The band of the bend of OH bonded to Ru and Si (mixed with the bend of OH bonded to Si; one mode per cell) at the reacting site before the step O-H* + O-Ru(EtCp)* → (O)2Ru* + EtCpH (earlier: Ru(EtCp)(dmpd) binds at O-H and loses dmpd as Hdmpd; dmpd = 2,4-dimethylpentadienyl) on amorphous SiO<sub>2</sub> with 4.1 OH/nm² (A<sub>cell</sub> = 1.5 nm²) was studied in r2SCAN+rVV10 (remark: not checked against measurements; one small patch, and a learned potential made the glass), where its infrared intensity (per cell, field normal to the surface) equals 14 km/mol.
Within DFT-PBEsol, the band of the antisymmetric deformation of CH3 bonded to Si (2 modes per cell) at the reacting site after the step SiH3CH3(g) → SiH2CH3* + H* (at two bonded surface atoms (bare Si and bare Si)) on Si(110) with adsorbed H covering the rest of the surface (A<sub>cell</sub> = 1.3 nm²) (remark: not checked against measurements; the product may have lower forms) is found to have an infrared intensity (per cell, field normal to the surface) of 1.3 km/mol.
The band of the wag of NH2 bonded to Si (mixed with the Si-N stretch of NH2 bonded to Hf and Si; one mode per cell) at the reacting site after the step N-H* + N-Hf(NH2)3* → (N)2Hf(NH2)2* + NH3 (earlier: HfCl4 binds at N-H and loses Cl as HCl, then NH3 replaces the grafted group's Cl with NH2, releasing HCl (three times)) on β-Si<sub>3</sub>N<sub>4</sub>(0001) covered with NH<sub>2</sub> (6.0 nm⁻²) and NH (6.0 nm⁻²) (A<sub>cell</sub> = 1.5 nm²) was studied in DFT-PBEsol (remark: not checked against measurements; the product may have lower forms), where its infrared intensity (per cell, field normal to the surface) equals 0.2 km/mol.
Within DFT-PBEsol, the band of the symmetric N-C stretch of CH3 bonded to N (one mode per cell) at the reacting site before the step O-H* + O-SiMe2(NMe2)* → (O)2SiMe2* + HNMe2 (earlier: SiMe2(NMe2)2 binds at O-H and loses NMe2 as HNMe2) on amorphous InGaZnO<sub>4</sub> with 6.9 OH/nm² (A<sub>cell</sub> = 1.2 nm²) (remark: not checked against measurements; one small patch, and a learned potential made the glass; rough, from few k-points) is found to have an infrared intensity (per cell, summed over both in-plane directions) of 64 km/mol.